compound; symmetry; system; method; remark; result
RhSeF; #156; -; r2SCAN+rVV10; -; "exfoliation energy (E_exf) 31.7 meV Å⁻²; exfoliation energy 105 meV/atom; vacuum level difference between the two sides of the monolayer 1.85 eV; out-of-plane distance between a layer's outermost nuclei 2.39 Å"
scheelite-type calcium selenate; -; Er at the Ca position, at the chemical potentials of the host's decomposition phases; r2SCAN with HSE06 band edges; further charges may be stable; defect formation energy at the valence band maximum (q = +1) -2.38 eV
CuAu-I ordered InGaAs2; P-4m2; Sn on In's site next to a vacancy of As, an ordered alloy; r2SCAN; -; E_bind (Sn_In (q = +1) + V_As (q = +1) ⇌ (Sn_In-V_As) (q = +2), energy released on pairing) -0.03 eV
HfS2; R-3m; -; HSE06; -; calculated monolayer bandgap Eg 2.13 eV